First-principles data

formula	space group	method	result
Rb$_{3}$CmV$_{2}$O$_{8}$	#164	hybrid DFT (HSE06)	calculated band gap 4.60 eV
KMgCo$_{2}$Cl$_{8}$	#2	r²SCAN+U+rVV10	main component V$_{zz}$ of the EFG tensor at K -0.42 ×10²¹ V/m²; EFG asymmetry parameter η at the K site 0.89; magnitude of the K quadrupole coupling constant 0.616 MHz; highest ν$_{NQR}$(K) 0.346 MHz; main component V$_{zz}$ of the EFG tensor at Mg 0.31 ×10²¹ V/m²; EFG asymmetry parameter η at the Mg site 0.68